## PtAl2 in Fm-3m, interstitial N, another low site, N next to 4 Al, host Pt displaced off the lattice sites, 0.94 Å from the nearest ideal Pt site
PBEsol on rescaled r²SCAN geometries results
remark: not checked against measurements; the lowest interstitial has a host atom off its site, which may take a high barrier to reach
relative energy (above r2SCAN's most stable site, which has N next to 4 Al, host Pt displaced off the lattice sites; without zero-point energy): 0.06 eV

## IrO₂ in P4₂/mnm, Clᵢ, a further low-energy defect structure, host O dislodged to an off-lattice position by Cl taking its site, 3 Ir and 4 O around the Cl atom, which lies 0.26 Å from the closest ideal O site
r2SCAN results
remark: not checked against measurements
relative energy (above r2SCAN's most stable site, which has Cl next to 3 Ir and 2 O, host O displaced off the lattice sites; without zero-point energy): 0.06 eV